We ran ωB97X-D3(BJ) on the gas-phase insertion WF6 + GeH2 → W(GeH2F)F5 and found that its transition-state entropy at 298 K and 1 bar (relative to the separated reactants, singlet path, step 1 of 2) is -128.2 J/(mol K) and its zero-point contribution to the transition-state enthalpy (relative to the separated reactants, singlet path, step 1 of 2) is 6.7 kJ/mol. When the gas-phase reaction Ru(C2H5)Cp(CO)2 + Si(NH2)(OSiH3)3 → Ru(NHSi(OSiH3)3)Cp(CO)2 + C2H6 (second reactant: a molecular model of an amino group on oxide; surface modeled: silicon oxynitride) is calculated with ωB97X-D3(BJ), the transition-state entropy at 298 K and 1 bar (relative to the separated reactants, singlet path, step 3 of 3) is -196.8 J/(mol K) and the zero-point contribution to the transition-state enthalpy (relative to the separated reactants, singlet path, step 3 of 3) is 2.2 kJ/mol. We ran ωB97X-D3(BJ) on the gas-phase reaction Ru(C2H5)Cp(CO)2 + C6H5OH → Ru(OC6H5)Cp(CO)2 + C2H6 (second reactant: a molecular model of a phenolic hydroxyl; surface modeled: an oxidised carbon mask, or a resist) and found that its transition-state entropy at 298 K and 1 bar (relative to the separated reactants, singlet path, step 1 of 2) is -185.9 J/(mol K) and its zero-point contribution to the transition-state enthalpy (relative to the separated reactants, singlet path, step 1 of 2) is -11.4 kJ/mol. When the gas-phase ligand exchange Ru(acac)2(CO)2 + AlH3 → RuH(acac)(CO)2 + AlH2(acac) (acac: acetylacetonate) is calculated with ωB97X-D3(BJ) (ωB97X-V for some structures), the transition-state entropy at 298 K and 1 bar (relative to the separated reactants, singlet path, step 1 of 2) is -156.2 J/(mol K) and the zero-point contribution to the transition-state enthalpy (relative to the separated reactants, singlet path, step 1 of 2) is 4.5 kJ/mol. We ran ωB97X-D3(BJ) on the gas-phase ligand exchange ReCl5 + Al(CH3)3 → Re(CH3)Cl4 + Al(CH3)2Cl and found that its transition-state entropy at 298 K and 1 bar (relative to the separated reactants, triplet path, step 2 of 2) is -170.8 J/(mol K) and its zero-point contribution to the transition-state enthalpy (relative to the separated reactants, triplet path, step 2 of 2) is 7.8 kJ/mol. We ran ωB97X-D3(BJ) on the vapor-phase conversion of TiI4 and In(CH3)3 into Ti(CH3)I3 and In(CH3)2I by exchange of ligands and found that its transition-state entropy at 298 K and 1 bar (relative to the separated reactants, singlet path) is -187.6 J/(mol K) and its zero-point contribution to the transition-state enthalpy (relative to the separated reactants, singlet path) is 5.0 kJ/mol. We ran ωB97X-D3(BJ) on the gas-phase oxygen transfer Ir(CH2CHCH2)(CO)2 + N2O → IrO(CH2CHCH2)(CO)2 + N2 and found that its transition-state entropy at 298 K and 1 bar (relative to the separated reactants, singlet path, step 2 of 2) is -123.1 J/(mol K) and its zero-point contribution to the transition-state enthalpy (relative to the separated reactants, singlet path, step 2 of 2) is -8.1 kJ/mol. When the gas-phase ligand exchange Sc(acac)3 + BH3 → ScH(acac)2 + BH2OC(CH3)(CHC(CH3)(O)) (acac: acetylacetonate) is calculated with ωB97X-D3(BJ), the transition-state entropy at 298 K and 1 bar (relative to the separated reactants, singlet path, step 2 of 2) is -160.9 J/(mol K) and the zero-point contribution to the transition-state enthalpy (relative to the separated reactants, singlet path, step 2 of 2) is 10.6 kJ/mol. We ran ωB97X-D3(BJ) on the gas-phase formation of Ir(C$_2$H$_5$)(CO)$_3$ and Zn(CH$_2$CHCH$_2$)(C$_2$H$_5$) from Ir(CH$_2$CHCH$_2$)(CO)$_3$ and Zn(C$_2$H$_5$)$_2$ via ligand exchange and found that its transition-state entropy at 298 K and 1 bar (relative to the separated reactants, singlet path) is -191.8 J/(mol K) and its zero-point contribution to the transition-state enthalpy (relative to the separated reactants, singlet path) is 0.6 kJ/mol. We ran ωB97X-D3(BJ) on the gas-phase addition Ta((CH$_3$)$_3$CN)(N(CH$_3$)$_2$)3 + BCl$_3$ → Ta(BCl$_2$NC(CH$_3$)$_3$)(N(CH$_3$)$_2$)3Cl and found that its transition-state entropy at 298 K and 1 bar (relative to the separated reactants, singlet path, step 1 of 2) is -183.8 J/(mol K) and its zero-point contribution to the transition-state enthalpy (relative to the separated reactants, singlet path, step 1 of 2) is 3.4 kJ/mol. When the gas-phase protolysis TaCp(CO)4 + HI → TaI(CO)4 + CpH is calculated with ωB97X-D3(BJ), the transition-state entropy at 298 K and 1 bar (relative to the separated reactants, singlet path) is -157.1 J/(mol K) and the zero-point contribution to the transition-state enthalpy (relative to the separated reactants, singlet path) is 5.7 kJ/mol. When the gas-phase ligand exchange Ta(N(CH3)2)5 + SiH2Cl2 → TaH(N(CH3)2)4 + SiHCl2N(CH3)2 is calculated with ωB97X-D3(BJ), the transition-state entropy at 298 K and 1 bar (relative to the separated reactants, singlet path, step 2 of 2) is -233.6 J/(mol K) and the zero-point contribution to the transition-state enthalpy (relative to the separated reactants, singlet path, step 2 of 2) is 21.6 kJ/mol.